Calculated properties

1. Dy12O41Si10Ti2 (20-1) surface in C2/m: r2SCAN surface formation energy 1.49 J m-2
2. AsB6P5 (111) surface in C2: r2SCAN surface formation energy 2.00 J m-2